Simulation summary

Formula  Symmetry  Functional  Birefringence (ne − no)
BaCaSn2O6  Fm-3m  DFT (PBE)  0.000